First-principles data

## ordered MgGe0.5Si0.5N2 [Pc, no. 7], neutral vacant N site (VN) (site 4 of 4), 32-site supercell, all Δμ = 0 relative to the elemental phases
SevenNet-l3i5 (machine-learned potential) results
ΔEf: 3.95 eV

## ordered Ge0.25Si0.75 [P3m1, no. 156], neutral antisite Si on the Ge sublattice (SiGe) (site 3 of 3), Si-rich limit, 48-atom supercell
GGA-PBEsol results
ΔEf: 0.08 eV